Simulation summary

an adatom of Au on free-standing monolayer 2H-MoSe2 was studied in HSE06 hybrid DFT (remark: such sites, shapes and spins missed their lab check), where its height of the Au atom above the sheet's outer atomic plane (charge 0) equals 2.19 Å, its Bader charge of the Au atom (charge 0) equals -0.06 e, its net spin moment (charge -1) equals 0.0 μB, its distance from the Au atom to its nearest neighbour, Se (charge -1) equals 2.91 Å, its height of the Au atom above the sheet's outer atomic plane (charge -1) equals 2.25 Å and its Bader charge of the Au atom (charge -1) equals -0.37 e.